Calculations on vacancy-compensated, anion-doped Pca2₁ HfO2 with N on 3.12% of anion sites and 1.56% of O sites empty ((111) film, 0% biaxial strain, Hf32O61N2 supercell, uniform polarization reversal via the tetragonal phase) with PBEsol (remark: the same calculation in r2SCAN+rVV10 missed its lab check; real films switch at far lower fields) yield an intrinsic coercive field from the path's steepest slope (forward) of 17.0 MV/cm and an intrinsic coercive field from the path's steepest slope (backward) of 13.3 MV/cm.
Calculations on a Cl atom (bonded to Zr, and to 2 Hf of the surface) of intact adsorbed ZrCl4 on amorphous HfO2 with 6.7 F atoms/nm² (adsorbed at an areal density of 0.84/nm²) with r²SCAN ΔSCF on r²SCAN+rVV10 geometries (remark: its lab check passed, but had no case like this; one small patch, and a learned potential made the glass; the surface is metastable, as it has a lower form; a bond of the surface opens) yield a core-level Cl 2p3/2 binding energy (from the vacuum level of the adsorbate-free surface, calibrated to one measured line) of 205.01 eV.
With rev-vdW-DF2, we obtain for the decomposition of surface-bound AlHF to surface-bound AlF and hydrogen adatom on Pt(111) (remark: this method missed its lab check; the saddle is mainly another motion than the bond's breaking) an activation barrier from the adsorbed reactant of 0.07 eV.
Calculations on the etch step (*N)2(*NH)Si(OCH3) + HCl(g) → (*N)2SiCl(OCH3)···*NH2 (HCl adding across the Si-N back bond (to *NH)) on β-Si3N4(0001) with surface group densities of 6.0 nm⁻² for NH2 and 6.0 nm⁻² for NH (1.50 nm² supercell) with RPBE//r²SCAN+rVV10 (remark: not checked against measurements; a proton is already shared or passed in the adsorbed state) yield an adsorption energy before reaction (negative if bound) of -0.56 eV.
With DD-PBE0, we obtain for interstitial F in amorphous In-Zn oxide (In:Zn = 1:5) (mean over sites) (remark: a learned potential made the glass; not checked against measurements; a lower hop is often missed; one hop doesn't show how mobile it is) a lowest single-hop barrier (charge -1, F moves to another place) of 0.98 eV.
Calculations on the ligand transfer F* + Zn(CH3)2 → CH3* + ZnF(CH3), which hands CH3 to a top Al atom (originally bonded to 4 F and 2 O) on AlOF in amorphous form (surface unit cell of 1.39 nm²) with HSE06-D3(BJ)//r²SCAN+rVV10 (remark: r2SCAN+rVV10 missed its lab check on barriers; a higher saddle may lie on the way; a lower path may exist; one site of one small amorphous model; the barrier may be largely the molecule's release from another site; the starting site has a lower form) yield an activation barrier (from the adsorbed state) of 1.15 eV, a transition-state energy (relative to the separated reactants) of 0.42 eV and a reverse barrier (from the adsorbed products) of 1.04 eV.
With ωB97M-V/SMD//B3LYP-D4, we obtain for the aqueous-phase oxidation of SiH(OH)2-GeH3 (a model cluster for SiGe) with H2SO5 at the Si-Ge bond (+3 explicit H2O, [preassociated etchant] = 1 M, stepwise oxidation) (remark: this method missed its lab check; ωB97M-V's barriers for Ge and SiGe are far above those from measured etch rates) a gas-phase electronic part of the Gibbs energy barrier at 25 °C of 120.6 kJ/mol, a continuum solvation part of the Gibbs energy barrier at 25 °C of -86.2 kJ/mol, a zero-point part of the Gibbs energy barrier at 25 °C of -3.5 kJ/mol, a thermal enthalpy part of the Gibbs energy barrier at 25 °C of 2.3 kJ/mol and an entropic (-TΔS) part of the Gibbs energy barrier at 25 °C of 46.5 kJ/mol.
Calculations on interstitial H at the coincidence interface of C54 TiSi2(001) with N-terminated wurtzite AlN(000-1) (area per solute 0.79 nm², commensurate at 4:9 surface cells, twist angle of 0.1°, in-plane strains of 2.5% and 1.9% in AlN, lattice axes labelled a < b < c) with r2SCAN (remark: not checked against measurements; an idealized interface, with no sites tried inside the AlN; on the faces it's nearly two separate defects; the conductor would break within itself first; the fracture surfaces are metastable; includes a transfer of charge that parted faces wouldn't have) yield a free-surface segregation energy from an interstitial site in bulk TiSi2 (negative if bound) (solute on the AlN fracture surface) of -2.95 eV.
Calculations on an O atom (bonded to 3 Ga; 2.85 Å from the defect) at an O vacancy (charge +2; the missing O was bonded to 3 Ga; nearest metals Ga at 2.2 Å, Ga at 2.3 Å, Ga at 2.4 Å, Ga at 2.9 Å and Ga at 3.3 Å) in a-GaZnO (Ga:Zn = 5:1) with r2SCAN (remark: such values missed their lab check; a learned potential made the glass) yield a quadrupole coupling C_Q of ¹⁷O of 6.46 MHz and a field-gradient asymmetry η of 0.43.
With ωB97M-V//ωB97X-D3(BJ), we obtain for the gas-phase dissociative ionization e⁻ + Y(OH)(OiPr)2 → Y(OiPr)2 + OH⁺ + 2 e⁻ (remark: not checked against measurements) a thermochemical threshold energy at 0 K of 18.30 eV.
With r2SCAN, we obtain for B diffusion along the Σ3 (110) twist grain boundary in bcc Mo (remark: this method missed its lab check) an activation energy including any defect formation (along [1-12]) of 1.68 eV, an activation energy including any defect formation (along [1-1-1]) of 1.93 eV, an activation energy in the easiest direction minus the bulk's of 0.40 eV and an activation energy in the easiest direction minus the bulk's, plus the segregation energy of -0.87 eV.
Calculations on (Al,Mo)-codoped Hf0.5Zr0.5O2 in the non-polar Pbcn phase, with Al on 12.5% and Mo on 6.25% of cation sites (fully relaxed Hf13Zr13Al4Mo2O64 supercell, one special quasi-random structure) with r²SCAN+rVV10 (remark: not checked against measurements) yield a shortest edge of the pseudocubic cell of 4.892 Å, a middle edge of the pseudocubic cell of 5.115 Å and a longest edge of the pseudocubic cell of 5.596 Å.
Calculations on the reaction O-Mg(C5H5)* + N2H4 → O-Mg(NHNH2)* + CpH (co-reactant's ligand exchange; following O-H* + MgCp2 → O-Mg(C5H5)* + CpH; the grafted Mg is bonded to one O and one OH of the surface) on SiO2(101) (α-cristobalite, 4.9 single silanols/nm²) (1.63 nm² surface cell) with HSE06-D3(BJ)//r²SCAN+rVV10 (remark: not checked against measurements; other bonds change too) yield a reaction energy (from the separated reactants to the separated products) of 0.27 eV, a reaction energy (from the separated reactants to the adsorbed products, before desorption) of -0.48 eV and a desorption energy of the gaseous product of 0.75 eV.
Calculations on gaseous YCl2(OtBu) (name: (tert-butoxo)dichloroyttrium) with G0W0@ωB97X-D3(BJ)//ωB97X-D3(BJ) (remark: not checked against measurements) yield a binding energy of occupied level 19 (counted from the highest, with levels of like energy grouped) of 33.8 eV.
With HSE06, we obtain for a near-interface interstitial O atom in the HfO2-on-GaN(0001) stack (3.5 Å into a-HfO2 from interface 1, Ga-face GaN(0001)/a-HfO2, bonded to 3 Hf + 1 O for q = 0, to 4 Hf for q = -2) (remark: one site in one model) a net spin moment (charge state -1) of 1 μB, a length of the O atom's shortest bond, to Hf (charge state -1) of 2.162 Å, an intrinsic atomic orbital (IAO) charge of the O atom (charge state -1) of -0.63 e and a largest Hirshfeld spin of one atom, on O (charge state -1) of 0.46 μB.
Calculations on gallium incorporated on the indium sublattice adjacent to molybdenum incorporated on the indium sublattice (GaIn–MoIn) in bixbyite In2O3 (space group No. 206) (charge +1, spin 1, on the In site with 6 O at a mean 2.18 Å and the In site with 6 O at a mean 2.19 Å, about C1 symmetry, nucleus: O with 1 Mo at 2.00 Å, 1 Ga at 2.24 Å and 2 In at 2.24 to 2.27 Å, 2.0 Å from the atom with the most spin) with DD-PBE0 on HSE06 geometries yield an isotropic ¹⁷O hyperfine coupling a of 1.22 MHz, an axial ¹⁷O hyperfine coupling b (A∥ = a + 2b) of -3.13 MHz and a net spin on the atom (in its Voronoi cell) of 0.041 electrons.
Calculations on an arsenic-on-gallium antisite adjacent to oxygen incorporated on the arsenic sublattice (AsGa–OAs) in cubic GaAs (charge 0, spin 1/2, about C3v symmetry, nucleus: Ga with 4 As at 2.45 to 2.49 Å, 6.82 Å from the atom with the most spin, mean of 6 alike) with r²SCAN on HSE06 geometries (remark: this charge is never the stable one; the cell is far too small for this state) yield a net spin on the atom (in its Voronoi cell) of 0.014 electrons.
With r2SCAN, we obtain for an In atom (bonded to 5 O; 2.54 Å from the defect) at interstitial H (charge +1; as a hydroxyl; nearest metals In at 2.5 Å, In at 2.6 Å, Zn at 2.7 Å, In at 2.8 Å and Zn at 2.9 Å) in a-InZnO (In:Zn = 2:1) (remark: such values missed their lab check, which had only other elements; a learned potential made the glass) a quadrupole coupling C_Q of ¹¹⁵In of -50 MHz and a field-gradient asymmetry η of 0.22.
Calculations on the etch step (*Si)2SiI2 + I(g) → (*Si)SiI3 + *Si• (I• breaking the Si-Si back bond; once the site has reacted with 1 HI) on mono-H-terminated Si(111), one H per top-layer Si (surface unit cell of 1.15 nm²) with r²SCAN+rVV10 (remark: not checked against measurements; without the halogen atom's spin-orbit coupling) yield an adsorption energy before reaction (negative if bound) of -0.64 eV.
With DD-PBE0 on HSE06 geometries, we obtain for fluorine incorporated on the oxygen sublattice adjacent to gallium incorporated on the zirconium sublattice (FO–GaZr) in m-ZrO2 (charge +1, spin 1/2, on the O site with 3 Zr at a mean 2.09 Å, about C1 symmetry, nucleus: Zr with 7 O at 2.03 to 2.30 Å, 2.3 Å from the atom with the most spin) (remark: a lower, rearranged state exists; the isotropic part is numerically unsure by about 3 MHz; the isotropic part lacks core polarization) an isotropic ⁹¹Zr hyperfine coupling a of 7.58 MHz.
Calculations on carbon incorporated on the nitrogen sublattice adjacent to lithium incorporated on the aluminum sublattice (CN–LiAl) in wurtzite AlN (space group No. 186) (charge 0, spin 1/2, about Cs symmetry, nucleus: N with 4 Al at 1.88 to 1.92 Å, 3.3 Å from the atom with the most spin, mean of 2 alike) with HSE06 (remark: this charge is never the stable one) yield a principal ¹⁴N hyperfine value (smallest in size) of 2.42 MHz, a principal ¹⁴N hyperfine value (middle in size) of 2.43 MHz, a principal ¹⁴N hyperfine value (largest in size) of 7.94 MHz and a core-polarization part of the isotropic ¹⁴N hyperfine coupling of -1.68 MHz.
With r2SCAN, we obtain for Sn-doped polar orthorhombic ZrO2 (Pca2₁) with Sn on 6.25% of cation sites ((001)-oriented film at 0% biaxial strain, single Zr30Sn2O64 special quasirandom structure, lowest unconstrained polarization-switching path found for 32 formula units) (remark: not checked against measurements) a switching barrier of 33.0 meV per formula unit.
Calculations on gold incorporated on the silicon sublattice (AuSi) in 3C-SiC (space group No. 216) (ground-state configuration in each charge state) with HSE06 (remark: the spin is unsure; not checked against measurements) yield a change in formation energy at a hydrostatic volume change of -1.5% (charge +1, Fermi level at the valence band top) of 175 meV, a change in formation energy at a hydrostatic volume change of +1.5% (charge +1, Fermi level at the valence band top) of -170 meV, a change in formation energy at -2% biaxial strain in the (001) plane in the most favourable orientation (charge +1, Fermi level at the valence band top) of 305 meV, a change in formation energy at +2% biaxial strain in the (001) plane in the most favourable orientation (charge +1, Fermi level at the valence band top) of -296 meV, a change in formation energy at -1% strain under uniaxial stress along [110] in the most favourable orientation (charge +1, Fermi level at the valence band top) of 94 meV and a change in formation energy at +1% strain under uniaxial stress along [110] in the most favourable orientation (charge +1, Fermi level at the valence band top) of -75 meV.
With PBE0-D3(BJ)/SMD//B3LYP-D4, we obtain for the cleavage of the Si–Si bond in the Si cluster model SiH2(SiH3)-SiH3 by HF in water (2 additional explicit water molecules, 1 M etchant, associative mechanism) (remark: this method missed its lab check) a Gibbs energy barrier at 25 °C (largest rise from the reactants or any minimum reached first) of 120.3 kJ/mol and a log10 of the Eyring rate per bond in s⁻¹ (25 °C, 1 mol/L of etchant) of -8.3.
Calculations on V_O near the Si4O5N2/Si(001) interface (1.9 Å into the amorphous Si4O5N2 from interface 1, total charge 0, reaction: Si-Si + HF → Si-F + H-Si) with r²SCAN + transition-state theory with a kT/h prefactor (remark: one path at one site in one model; not checked against measurements) yield a log10 of the zero-point-corrected forward rate per second (at 125 °C) of 6.5, a log10 of the zero-point-corrected forward rate per second (at 400 °C) of 9.4, a log10 of the zero-point-corrected reverse rate per second (at 125 °C) of -13.6 and a log10 of the zero-point-corrected reverse rate per second (at 400 °C) of -2.6.
Calculations on the Ta(CH3O)I4···CH3OH precursor complex on the gas-phase protolysis pathway to Ta(CH3O)2I3 + HI (calculated as a singlet) with PBE0-D3(BJ)//ωB97X-D3(BJ) (remark: not checked against measurements) yield an enthalpy at 298 K relative to the separated reactants of -81.6 kJ/mol.
With r2SCAN, we obtain for a Ga atom (bonded to 4 O; to 5 O without the defect; 2.79 Å from the defect) at an O vacancy (charge 0; the missing O was bonded to 1 In and 2 Ga; nearest metals In at 1.7 Å, Ga at 1.8 Å, Ga at 2.8 Å, Ga at 3.1 Å and In at 3.3 Å) in a-InGaO (In:Ga = 1:2) (remark: not checked against measurements; a learned potential made the glass; includes a lasting rearrangement of the glass; with the core hole its sign may differ) an initial-state Ga 1s binding-energy shift (relative to its element's mean in the defect-free film) of 0.39 eV and an initial-state Ga 1s binding-energy shift (relative to the same atom without the defect) of 0.07 eV.
With harmonic transition-state theory on rev-vdW-DF2, we obtain for SiHI3* scission to SiHI2* + I* over Ni-terminated δ-phase Ni2Si (100) (lattice axes b < a < c) carrying 2.9 preadsorbed PF3 per nm² (1.05 nm² surface supercell) (remark: this method missed its lab check on clean surfaces' barriers; the layer rearranges into a higher form than its reference, and a lower one may exist) a log10 of the backward rate constant in s⁻¹ (300 °C, per site at unit coverages) of 1.6 and a log10 of the reaction probability per collision from the gas (300 °C, if the layer doesn't block it) of 0.0.
With r²SCAN ΔSCF, we obtain for an O atom (neighbours Ga at 1.86 Å (which has 4 O), In at 2.23 Å (5 O), In at 2.26 Å (6 O), In at 2.59 Å (6 O); 2.4 Å from the defect) at an O vacancy (charge +2; the missing O was bonded to 3 In and 1 Ga; nearest metals In at 1.9 Å, In at 2.2 Å, Ga at 2.4 Å, In at 2.6 Å and In at 3.3 Å) in a-InGaO (In:Ga = 3:1) (remark: not checked against measurements; a learned potential made the glass; without the cell's charged background, about 0.2 eV higher per unit of positive charge) a core-level O 1s binding-energy shift (relative to its element's mean in the defect-free film) of 0.79 eV.
Calculations on the reaction H2(g) + CH3* → H* + CH4(g) (exchange with a surface group; the molecule's H atom bonds to the surface group's C atom, and the rest of the molecule stays on the surface) at a surface Al atom on otherwise bare AlAs(110) (next to an H-covered As atom, in-plane cell area 1.36 nm²) with transition-state theory on HSE06-D3(BJ)//r²SCAN+rVV10 (remark: not checked against measurements) yield a log10 of the rate of crossing the barrier in s⁻¹ (from the gas at 1 Torr, per free site, 400 °C) of -4.5, a log10 of the rate of crossing the barrier in s⁻¹ (from the gas at 1 Torr, per free site, 550 °C) of -3.1 and a log10 of the rate of crossing the barrier in s⁻¹ (from the gas at 1 Torr, per free site, 700 °C) of -2.1.
With RPBE on r²SCAN geometries, we obtain for zinc diffusing by the vacancy mechanism in cubic Mo3Al (space group No. 223) (Mo-site species + V_Mo pair, chemical-potential range cut off by elemental precipitation or spontaneous vacancies, stability against other compounds not imposed) (remark: the same calculation in r2SCAN missed its lab check; an upper bound; diffusion in real samples may be far faster) an activation energy of diffusion with equilibrium vacancies (Mo-rich) of 5.42 eV and an activation energy of diffusion with equilibrium vacancies (Al-rich) of 5.11 eV.
Calculations on the etch step *SH + *SH → *S + H2S(g) (H2S forming from SH and a neighbouring SH; once the site has reacted with 2 HF) on clean ZnS(110) in the B3 (zinc-blende) structure (surface unit cell of 1.22 nm²) with rev-vdW-DF2//r²SCAN+rVV10 (remark: not checked against measurements; a higher saddle may lie on the way; a lower path may exist; the initial surface may have a lower form; the saddle covers only a later part of the step; the saddle covers only part of the step; the saddle may be that of another motion) yield a reverse barrier (from the adsorbed products) of 1.79 eV.